DFT results

We ran PBEsol on r²SCAN geometries on Na on Hf's site in HfN (space group Fm-3m) (remark: not checked against measurements) and found that its defect formation energy of dissolved Na, chemical potentials fixed by bulk Na and bulk Hf is 1.81 eV.